Simulation summary

Within r2SCAN, an ordered alloy with Sn substituting for 1 of 8 Si atoms in Si (Fd3̄m) (neutral Si₇Sn supercell, space group P4̄3m, (111)[112̄] shear, all other stress components relaxed) is found to have a volume change (at 21% shear strain) of -1.6 %, a volume change (at 24.5% shear strain) of -2.2 %, a volume change (at 28% shear strain) of -2.9 %, a volume change (at 31.5% shear strain) of -3.7 % and a volume change (at 35% shear strain) of -4.7 %. Within BEEF-vdW on rev-vdW-DF2 geometries, an ordered monolayer of the phosphonic acid C4H11O3P (R-PO(OH)2 → RPO3H* + ½ H2, R = butyl) on clean Ru(0001) (Γ = 3.97 molecules nm⁻², 1/cell) (remark: this kind of calculation missed its lab check; such changes were mostly too negative) is found to have a change in work function on coating of -2.32 eV. Within DD-r2SCAN, Hfᵢ in baddeleyite-type HfO₂ (total magnetization (μB): 0 for q = +2, 1 for q = +1) (remark: a lower electronic state was found; such values missed their lab check) is found to have a vertical emission energy if radiative (electron capture at charge +2) of 1.02 eV and a vertical photoionization energy (electron release from charge +1) of 2.69 eV. Within ωB97X-D3(BJ), gaseous TiOBr2 (name: dibromooxotitanium) is found to have a harmonic wavenumber (mode 1 of 6 in ascending order) of 52 cm-1, a harmonic wavenumber (mode 2 of 6 in ascending order) of 80 cm-1, a harmonic wavenumber (mode 3 of 6 in ascending order) of 192 cm-1, a harmonic wavenumber (mode 4 of 6 in ascending order) of 278 cm-1, a harmonic wavenumber (mode 5 of 6 in ascending order) of 448 cm-1 and a harmonic wavenumber (mode 6 of 6 in ascending order) of 1141 cm-1. the reaction SiH2Cl2* → SiH2Cl* + Cl* on W(110) was studied in harmonic transition-state theory on RPBE//rev-vdW-DF2 (remark: it probably has a faster way to split), where its log10 of the forward rate constant in s⁻¹ (200 °C) equals 12.4, its log10 of the forward rate constant in s⁻¹ (300 °C) equals 12.5, its log10 of the forward rate constant in s⁻¹ (400 °C) equals 12.5, its log10 of the backward rate constant in s⁻¹ (300 °C, per site at unit coverages) equals 6.0 and its log10 of the reaction probability per collision from the gas (300 °C) equals 0.0. Within transition-state theory on ωB97M-V//r2SCAN+rVV10, the reaction F* + SiMe3(NMe2) → NMe2* + SiMe3F (SiMe3(NMe2) = (dimethylamino)trimethylsilane) on amorphous SiO2 with 4.1 F per nm² (1.45 nm² cell, gas at 10 Pa) (remark: r2SCAN+rVV10 missed its lab check on sticking probabilities; one patch of a glass that a learned potential made; the slab has a lower form; with estimated vibrations) is found to have a log10 of the rate constant of the reaction from the adsorbed state in s⁻¹ (250 °C) of -0.4. An H atom (neighbours Zn at 1.65 Å (which has 3 O), Zn at 1.75 Å (5 O); nearest O at 2.69 and 2.70 Å) at an O vacancy holding two H (charge 0; as two H on metals; the missing O was bonded to 1 In, 1 Ga and 1 Zn; nearest metals Zn at 2.1 Å, In at 2.1 Å, Zn at 2.7 Å, Ga at 3.0 Å and Ga at 3.1 Å) in amorphous phase of InGaZnO₄ (3 K/ps quench) was studied in LAK on r2SCAN geometries (remark: such values missed their lab check, which had only other elements; a learned potential made the glass), where its quadrupole coupling C_Q of ²H equals -0.042 MHz and its field-gradient asymmetry η equals 0.79. a pseudomorphic Co overlayer on Au(111) was studied in r2SCAN+rVV10, where its biaxial misfit strain (positive if stretched) (against its own hcp (0001)) equals 17.7 %. N on O's site in bixbyite In2O3 (Ia-3) (charge +3, 2 unpaired electrons, N relaxed off the site) was studied in PBEsol (remark: rough, as an atom is too loosely held to be harmonic), where its on-site force constant of N (softest direction) equals 2.6 eV/Å², its on-site force constant of N (intermediate direction) equals 6.0 eV/Å² and its on-site force constant of N (stiffest direction) equals 48.4 eV/Å². Within transition-state theory on r2SCAN+rVV10 (no better than guessing on published processes), the initial uptake of MoOCl4 with no inhibitor on bare Mo(110) versus chlorinated monoclinic HfO2(-111), with 2.3 terminal Cl and 6.9 bridging Cl per nm² (precursor at 10 Pa) (remark: this method missed its lab check on sticking probabilities; first steps on ideal surfaces, not a film's selectivity; the limits are for a further step that takes 1 s or no time; this approach missed its lab check on selectivity; uptake on Mo(110) may be too high) is found to have a lower limit of log10 of the uptake rate on Mo(110) over that on chlorinated HfO2 (250 °C) of 9.2, a lower limit of log10 of the uptake rate on Mo(110) over that on chlorinated HfO2 (400 °C) of 8.3, a lower limit of log10 of the uptake rate on Mo(110) over that on chlorinated HfO2 (550 °C) of 7.7, a upper limit of log10 of the uptake rate on Mo(110) over that on chlorinated HfO2 (250 °C) of 18.2, a upper limit of log10 of the uptake rate on Mo(110) over that on chlorinated HfO2 (400 °C) of 18.0 and a upper limit of log10 of the uptake rate on Mo(110) over that on chlorinated HfO2 (550 °C) of 17.9. MoCl5 adsorbed on a full inhibitor layer of butanal (bound by butanal → C4H7O* + ½ H2; 5.9 per nm²) on clean Mo(110) (supercell area of 1.54 nm²) was studied in transition-state theory on r2SCAN+rVV10 (remark: not checked against measurements; each molecule is taken to wait as the bound ion; it binds more strongly between the inhibitors; the adsorbed precursor is ionized, so this holds only at about one per cell; with estimated vibrations), where its Arrhenius activation energy of molecular desorption (400 °C) equals 1.54 eV, its log10 of the prefactor of molecular desorption in s⁻¹ (400 °C) equals 16.8, its log10 of the rate constant of molecular desorption in s⁻¹ (250 °C) equals 1.9, its log10 of the rate constant of molecular desorption in s⁻¹ (400 °C) equals 5.3 and its log10 of the rate constant of molecular desorption in s⁻¹ (550 °C) equals 7.4. SiHCl₂* → SiCl₂* + H* on the Si-terminated tetragonal MoSi₂(112) surface was studied in optB88-vdW//rev-vdW-DF2 (remark: not checked against measurements), where its reaction energy (each species adsorbed separately) equals -0.18 eV. an extra W atom in amorphous Pd78Cu6Si16 (relaxed from the largest voids, mean over sites) was studied in r2SCAN (remark: a learned potential made the glass), where its Bader charge of W (at the easiest hop's saddle) equals 1.15 e, its Bader volume of W (at the easiest hop's saddle) equals 13.7 Å³, its magnetic moment of W (at the easiest hop's saddle) equals 0.0 μB and its distance from W to its nearest atom (at the easiest hop's saddle) equals 2.43 Å. Vacancy-trapped bromine in cubic Rh (Fm3̄m) (equilibrium vacancies, 1 bar HBr + 1 bar H₂, compound formation excluded) was studied in r2SCAN (remark: not checked against measurements), where its log10 of the solubility in Br atoms per host atom (100 °C) equals -50.6, its log10 of the solubility in Br atoms per host atom (400 °C) equals -29.8 and its log10 of the solubility in Br atoms per host atom (800 °C) equals -20.1. Within HSE06, wurtzite ZnO with Cd on 50% of the cation sites (stress-free, one quasi-random Zn24Cd24O48 cell) (remark: not checked against measurements) is found to have a static permittivity perpendicular to c (at fixed strain) of 9.11 and a static permittivity along c (at fixed strain) of 10.21. Bis(cyclopentadienyl)dihydridomolybdenum adsorbed on clean Cu(111) (at a gas pressure of 10 Pa, in a 0.88 nm² simulation cell) was studied in transition-state theory on r2SCAN+rVV10, where its log10 of the equilibrium fractional coverage by the intact molecule, ignoring reactions (250 °C) equals -0.2. Cl-substituted SnO₂ (P42/mnm, 1.04% of the O sublattice, dopant concentration 5.7×10²⁰ cm⁻³) (periodic neutral dopants on C_2v sites, pristine r2SCAN cell, no SOC) was studied in LAK on r2SCAN geometries (remark: the same calculation in HSE06 missed its lab check; another form is close in energy, and other methods may prefer it), where its optical effective mass along c (undoped host with as many electrons in rigid bands) equals 0.309 m_e and its optical effective mass perpendicular to c (undoped host with as many electrons in rigid bands) equals 0.376 m_e. Within HSE06, an adatom of Al on free-standing monolayer h-BN (remark: the spin is unsure; such sites, shapes and spins missed their lab check) is found to have a net spin moment (charge -1) of 0.0 μB. molybdenum-doped tetragonal HfO₂ (P42/nmc), 12.5% of cation sites occupied by Mo, with compensating vacancies on 6.25% of cation sites (cell and ions relaxed to zero stress, single Hf₂₆Mo₄O₆₄ SQS cell) was studied in PBEsol (remark: the same calculation in r2SCAN+rVV10 missed its lab check; the tetragonal cell is distorted, and is tetragonal only on average), where its energy relative to the polar Pca21 phase equals -1.9 meV per formula unit. Within r2SCAN+rVV10//rev-vdW-DF2, cleavage of Al(CH₃)₂Cl₂* into Al(CH₃)Cl₂* and CH₃* on γ-TiAl(110) terminated by Al (remark: this method puts whole depositions too far uphill; the slab's lower magnetic state isn't used) is found to have a reaction energy (each species adsorbed separately) of -0.25 eV. Within r2SCAN-D4//ωB97X-D3(BJ), the gas-phase dissociative ionization e⁻ + BMe2(AsH3) → BMe(AsH3)⁺ + CH3 + 2 e⁻ (remark: not checked against measurements; the neutral has a lower form) is found to have a thermochemical threshold energy at 0 K of 9.98 eV. Within HSE06, wurtzite GaN with 4.17% Ca and 4.17% Hf on the cation sublattice (cell and ions relaxed to zero stress, single Ga₄₄Ca₂Hf₂N₄₈ SQS cell) (remark: the same calculation in r2SCAN+rVV10 missed its lab check) is found to have an optical permittivity perpendicular to c of 5.17 and an optical permittivity along c of 5.33. Within PBEsol, wurtzite AlN with Hf on 6.25% of the cation sites and compensating vacancies on 2.08% of the cation sites ((0001) film at -1% biaxial strain, one quasi-random Al44Hf3N48 cell) (remark: not checked against measurements) is found to have a longitudinal sound speed along c at open circuit of 9.50 km/s. a parallel WSe₂ bilayer whose stacking order changes from AbA BcB to AbA CaC as one layer slides over the other (compressed along the stacking direction at 4 GPa, stacking written bottom first, anions in caps) was studied in LDA (remark: not checked against measurements), where its 2D elastic constant C11 of one layer equals 133.7 N/m and its 2D elastic constant C12 of one layer equals 23.4 N/m.